Simulation summary

## Zn₃LaSi [I4mm, no. 107], neutral Zn on the Si site, 25-atom simulation cell, with respect to the elemental phases
HSE06 results
remark: doubtful: it includes the strain energy of another functional's geometry
defect formation energy: 0.7 eV

## Au₂YMg [P4/mmm, no. 123], neutral Au-site vacancy, 32-atom simulation cell, with respect to the elemental phases
HSE06 results
remark: doubtful: it includes the strain energy of another functional's geometry
defect formation energy: 1.6 eV

## In₂Ag₃AuNi₆ [P3m1, no. 156], neutral Ni-site vacancy (next to 2 Ag, 1 Au, 3 In and 4 Ni), 36-atom simulation cell, with respect to the elemental phases
PBEsol results
defect formation energy: 0.7 eV

## Cu₂Ir₇La₃ [C2/m, no. 12], neutral Cu on the La site (20-fold site), 36-atom simulation cell, with respect to the elemental phases
PBEsol results
defect formation energy: 5.2 eV

## La₆Sb₂AsTe₃ [P-1, no. 2], neutral Te-site vacancy (site 2 of 2), 36-atom simulation cell, with respect to the elemental phases
LDA results
remark: doubtful: it includes the strain energy of another functional's geometry
defect formation energy: 4.3 eV

## BiSnInAu₃ [R3, no. 146], neutral Sn-site vacancy, 24-atom simulation cell, with respect to the elemental phases
HSE06 results
remark: doubtful: it includes the strain energy of another functional's geometry
defect formation energy: 0.3 eV

## GaIn₇P₆Sb₂ [Cm, no. 8], neutral In-site vacancy (site 2 of 5), 32-atom simulation cell, with respect to the elemental phases
r2SCAN results
defect formation energy: 3.1 eV

## AuPt₃Sr₂Ge₄ [P-4m2, no. 115], neutral Pt-site vacancy (5-fold site), 30-atom simulation cell, with respect to the elemental phases
PBEsol results
defect formation energy: 2.3 eV

## GeSi13 [R3], neutral H interstitial, 28-atom cell, Si-rich
HSE06 results
remark: doubtful: it includes the strain energy of another functional's geometry
defect formation energy: 1.8 eV

## Pd₃V₁₃ [Amm2, no. 38], neutral vanadium-site vacancy (site 1 of 7), supercell size: 32 atoms, chemical potential limit: V-rich
PBEsol results
defect formation energy: 2.7 eV

## In₂Pd₉La [P4/mmm, no. 123], neutral Pd-site vacancy (site 1 of 4), 24-atom simulation cell, with respect to the elemental phases
r2SCAN+SOC results
remark: doubtful: it includes the strain energy of another functional's geometry
defect formation energy: 1.2 eV

## Cu2ZnSnS4 [P-42c], neutral Sn vacancy, 32-atom cell, from the pure elements
PBEsol results
defect formation energy: 3.2 eV

## PtTiSi [Pnma, no. 62], neutral C interstitial, 24-atom simulation cell, with respect to the elemental phases
rMS-RPBEl results
remark: doubtful: it includes the strain energy of another functional's geometry
defect formation energy: 2.2 eV

## Zn₃Hg₂S₄Se [I-4m2, no. 119], neutral Se on the Hg site, 30-atom simulation cell, with respect to the elemental phases
optB88-vdW results
remark: doubtful: it includes the strain energy of another functional's geometry
defect formation energy: 2.4 eV

## La2Pd4BiSb3 [P-4m2], neutral Pd-on-Sb antisite (5-fold site), 30-atom cell, from the pure elements
r2SCAN results
defect formation energy: 2.1 eV

## Fe₂Ge₃ [P-4c2, no. 116], neutral Fe-site vacancy (site 3 of 3), supercell size: 40 atoms, chemical potential limit: Ge-rich
r2SCAN results
defect formation energy: 1.6 eV

## Al₄AgTi₃ [P2/m, no. 10], neutral Ag-site vacancy, 32-atom simulation cell, with respect to the elemental phases
LDA results
remark: doubtful: it includes the strain energy of another functional's geometry
defect formation energy: 1.1 eV

## Ir2Ni3Cu3Al8 [P4mm], neutral Cu vacancy (next to 8 Al, 5 Cu and 1 Ni), 32-atom cell, from the pure elements
r2SCAN results
defect formation energy: 0.6 eV

## Au₆HfMg₅ [P-1, no. 2], neutral Mg-site vacancy (site 3 of 3), 24-atom simulation cell, with respect to the elemental phases
r2SCAN results
defect formation energy: 1.8 eV

## TlIn4I5 [Immm], neutral In vacancy (site 1 of 2), 30-atom cell, from the pure elements
r2SCAN results
defect formation energy: 0.7 eV

## PtFe₃ [Pm-3n, no. 223], neutral Pt-site vacancy, supercell size: 32 atoms, chemical potential limit: Fe-rich
r2SCAN results
defect formation energy: 3.0 eV

## ordered NiSe₁.₅S₀.₅, neutral Ni on the Se site (site 3 of 3) in a sheet, 36-atom simulation cell, with respect to the elemental phases
r2SCAN results
defect formation energy: 1.8 eV

## AlSc₄YN₆ [Pm, no. 6], neutral Al on the Sc site (site 2 of 4), 24-atom simulation cell, with respect to the elemental phases
SCAN results
remark: doubtful: it includes the strain energy of another functional's geometry
defect formation energy: 2.1 eV

## Al₃GaIn₄P₈ [Cm, no. 8], neutral P on the In site (site 2 of 3), 32-atom simulation cell, with respect to the elemental phases
PET-OMat-S+D3(BJ) (machine-learned potential) results
defect formation energy: 1.8 eV